First-principles data

| compound | space group | theory | result |
|---|---|---|---|
| monoclinic Rb₃Sr₂PuO₆ | C2/m, No. 12 | r2SCAN+U | O 2p orbital occupancy per atom 5.1; centre of gravity of the occupied O 2p states with respect to the top of the valence band -1.74 eV |
| C15H12N2O | P21 | r2SCAN+rVV10 | C 2p orbital occupancy per atom 2.8; centre of gravity of the occupied C 2p states with respect to the top of the valence band -4.95 eV; H 1s orbital occupancy per atom 0.7; centre of gravity of the occupied H 1s states with respect to the top of the valence band -5.90 eV; O 2p orbital occupancy per atom 4.6; centre of gravity of the occupied O 2p states with respect to the top of the valence band -3.79 eV |
| YPd2Ge2 | P4/nmm | r2SCAN | Y 4d orbital occupancy per atom 2.0; centroid of the occupied Y 4d PDOS (E_F = 0) -2.45 eV; Pd 4d orbital occupancy per atom 9.2; centroid of the occupied Pd 4d PDOS (E_F = 0) -3.84 eV; Ge 4s orbital occupancy per atom 1.4; centroid of the occupied Ge 4s PDOS (E_F = 0) -9.09 eV |
| Ti3TaW | C2/m | r2SCAN | Ti 3d orbital occupancy per atom 2.9; centroid of the occupied Ti 3d PDOS (E_F = 0) -1.39 eV; Ta 5d orbital occupancy per atom 4.1; centroid of the occupied Ta 5d PDOS (E_F = 0) -1.82 eV; W 5d orbital occupancy per atom 5.2; centroid of the occupied W 5d PDOS (E_F = 0) -1.91 eV |
| orthorhombic SrLaIn₄ | Imm2, No. 44 | r2SCAN | La 5d orbital occupancy per atom 2.2; centroid of the occupied La 5d PDOS (E_F = 0) -1.81 eV; La 4f orbital occupancy per atom 0.1; centroid of the occupied La 4f PDOS (E_F = 0) -1.26 eV; In 5s orbital occupancy per atom 1.1; centroid of the occupied In 5s PDOS (E_F = 0) -5.79 eV |
| tetragonal ordered Hf₀.₅Ti₁.₅Sb | I4mm, No. 107 | r2SCAN | Hf 5d orbital occupancy per atom 3.3; centroid of the occupied Hf 5d PDOS (E_F = 0) -2.40 eV; Ti 3d orbital occupancy per atom 3.0; centroid of the occupied Ti 3d PDOS (E_F = 0) -1.34 eV; Sb 5s orbital occupancy per atom 1.5; centroid of the occupied Sb 5s PDOS (E_F = 0) -10.61 eV |
| C3H12BN | P21/c | r2SCAN+rVV10 | N 2p orbital occupancy per atom 4.0; centre of gravity of the occupied N 2p states with respect to the top of the valence band -5.47 eV |
| orthorhombic CaCuZn | Imm2, No. 44 | r2SCAN | Cu 3d orbital occupancy per atom 9.9; centroid of the occupied Cu 3d PDOS (E_F = 0) -2.97 eV; Zn 3d orbital occupancy per atom 10; centroid of the occupied Zn 3d PDOS (E_F = 0) -7.38 eV |
| tetragonal AgGaAl₄S₈ | P4̄2m, No. 111 | r2SCAN | S 3p orbital occupancy per atom 4.7; centre of gravity of the occupied S 3p states with respect to the top of the valence band -3.27 eV |
| monoclinic BaP₃ | P2₁/c, No. 14 | r2SCAN+rVV10 | Ba 5p orbital occupancy per atom 6.0; centre of gravity of the occupied Ba 5p states with respect to the top of the valence band -13.19 eV; P 3p orbital occupancy per atom 3.8; centre of gravity of the occupied P 3p states with respect to the top of the valence band -3.37 eV |
| monoclinic RbK₂GaI₄ | P2/m, No. 10 | r2SCAN+rVV10 | Rb 4p orbital occupancy per atom 6.0; centre of gravity of the occupied Rb 4p states with respect to the top of the valence band -9.86 eV; K 3p orbital occupancy per atom 6.0; centre of gravity of the occupied K 3p states with respect to the top of the valence band -12.89 eV; Ga 4s orbital occupancy per atom 2.0; centre of gravity of the occupied Ga 4s states with respect to the top of the valence band -3.11 eV |
| KPb2Cl6 | P42/mnm | r2SCAN+rVV10 | K 3p orbital occupancy per atom 6.0; centroid of the occupied K 3p PDOS (E_F = 0) -11.84 eV; Pb 6s orbital occupancy per atom 1.8; centroid of the occupied Pb 6s PDOS (E_F = 0) -6.29 eV; Pb 6p orbital occupancy per atom 1.3; Cl 3p orbital occupancy per atom 5.5 |
| rhombohedral Mn₃VBr₈ | R3̄m, No. 166 | r2SCAN+U+rVV10 | Mn 3d orbital occupancy per atom 5.2; centre of gravity of the occupied Mn 3d states with respect to the top of the valence band -3.90 eV; V 3d orbital occupancy per atom 3.7; centre of gravity of the occupied V 3d states with respect to the top of the valence band -0.69 eV; Br 4p orbital occupancy per atom 5.5; centre of gravity of the occupied Br 4p states with respect to the top of the valence band -2.96 eV |
| monoclinic Na₃U₂TaN₆ | C2/m, No. 12 | r2SCAN | U 6d orbital occupancy per atom 1.8; centre of gravity of the occupied U 6d states with respect to the top of the valence band -3.94 eV; U 5f orbital occupancy per atom 2.7; centre of gravity of the occupied U 5f states with respect to the top of the valence band -1.53 eV; Ta 5d orbital occupancy per atom 2.6; centre of gravity of the occupied Ta 5d states with respect to the top of the valence band -4.00 eV |
| Li-natrolite (Li₂Al₂Si₃O₁₀·2H₂O) | - | r2SCAN | O 2p orbital occupancy per atom 5.2; centre of gravity of the occupied O 2p states with respect to the top of the valence band -2.48 eV |
| monoclinic Cs₃Y₂ThS₆ | C2/m, No. 12 | r2SCAN+rVV10 | Cs 5p orbital occupancy per atom 5.9; centroid of the occupied Cs 5p PDOS (E_F = 0) -10.64 eV; Y 4d orbital occupancy per atom 1.8; Th 6d orbital occupancy per atom 2.4; Th 5f orbital occupancy per atom 0.6; centroid of the occupied Th 5f PDOS (E_F = 0) -3.75 eV |
| orthorhombic LaPt₂In₅ | Immm, No. 71 | r2SCAN | La 5d orbital occupancy per atom 1.9; centroid of the occupied La 5d PDOS (E_F = 0) -2.53 eV; La 4f orbital occupancy per atom 0.2; centroid of the occupied La 4f PDOS (E_F = 0) -1.66 eV; Pt 5d orbital occupancy per atom 9.0; centroid of the occupied Pt 5d PDOS (E_F = 0) -3.65 eV |
| tetragonal HgInAlTe₄ | I4̄, No. 82 | r2SCAN+rVV10 | Hg 5d orbital occupancy per atom 10; centre of gravity of the occupied Hg 5d states with respect to the top of the valence band -6.73 eV; In 5s orbital occupancy per atom 1.1; centre of gravity of the occupied In 5s states with respect to the top of the valence band -5.87 eV; In 5p orbital occupancy per atom 1.8; Al 3p orbital occupancy per atom 1.9 |
| Mg(HSeO3)2·4H2O | C2/c | r2SCAN+rVV10 | H 1s orbital occupancy per atom 0.4; centre of gravity of the occupied H 1s states with respect to the top of the valence band -6.45 eV; Se 4p orbital occupancy per atom 2.2; centre of gravity of the occupied Se 4p states with respect to the top of the valence band -4.32 eV; O 2p orbital occupancy per atom 5.0; centre of gravity of the occupied O 2p states with respect to the top of the valence band -2.72 eV |
| LiUI4 | C2/m | r2SCAN+rVV10 | U 6d orbital occupancy per atom 1.9; U 5f orbital occupancy per atom 3.3; centre of gravity of the occupied U 5f states with respect to the top of the valence band -0.11 eV; I 5p orbital occupancy per atom 5.3; centre of gravity of the occupied I 5p states with respect to the top of the valence band -3.15 eV |
| triclinic LiTc₂Br₈ | P1, No. 1 | r2SCAN+rVV10 | Tc 4d orbital occupancy per atom 5.5; centre of gravity of the occupied Tc 4d states with respect to the top of the valence band -3.19 eV; Br 4p orbital occupancy per atom 5.3; centre of gravity of the occupied Br 4p states with respect to the top of the valence band -3.23 eV |
| monoclinic PbCuPuS₃ | P2₁/m, No. 11 | r2SCAN | Pu 5f orbital occupancy per atom 5.4; centre of gravity of the occupied Pu 5f states with respect to the top of the valence band -0.82 eV; S 3p orbital occupancy per atom 4.6; centre of gravity of the occupied S 3p states with respect to the top of the valence band -3.55 eV |
| tetragonal LaNi₂BiAs | P4/nmm, No. 129 | r2SCAN | La 5d orbital occupancy per atom 2.3; centroid of the occupied La 5d PDOS (E_F = 0) -2.91 eV; La 4f orbital occupancy per atom 0.2; centroid of the occupied La 4f PDOS (E_F = 0) -1.85 eV; Ni 3d orbital occupancy per atom 8.9; centroid of the occupied Ni 3d PDOS (E_F = 0) -1.87 eV |
| MgCO₃·3H₂O nesquehonite | - | r2SCAN+rVV10 | H 1s orbital occupancy per atom 0.4; centre of gravity of the occupied H 1s states with respect to the top of the valence band -6.71 eV; C 2p orbital occupancy per atom 1.4; centre of gravity of the occupied C 2p states with respect to the top of the valence band -5.44 eV; O 2p orbital occupancy per atom 5.0; centre of gravity of the occupied O 2p states with respect to the top of the valence band -3.21 eV |